DFT results

With r2SCAN, we obtain for VMo2B2 in #65 a Drude plasma energy ħΩ_p of 4.95 eV, a r.m.s. Fermi speed of 4.97 ×10⁵ m/s, a ρ0λ product of 10.6 ×10⁻¹⁶ Ω m², a lowest free-carrier plasma energy of 4.16 eV, a maximum plasma frequency of 5.33 eV and a resistivity–mean free path product along the best axis of 9.16 ×10⁻¹⁶ Ω m².